{"compound": "tetragonal intermetallic Hf2MnIr(110) surface", "space_group": "P4/mmm", "system": "4.5 Å thin film", "method": "PBEsol+SOC", "net moment [μB per atom]": 0.54}
{"compound": "tetragonal intermetallic Ti3CrRu4(110) surface", "space_group": "P4/mmm", "system": "4.3 Å thin film", "method": "GGA-PBEsol", "net moment [μB per atom]": 0.14}
{"compound": "CrAg8", "space_group": "I4/mmm", "method": "HSE", "net moment [μB per atom]": 0.51}
{"compound": "trigonal Mg2MnI6 (magnesium manganese iodide)", "space_group": "P-31m", "method": "LDA+U", "net moment [μB per atom]": 0.56}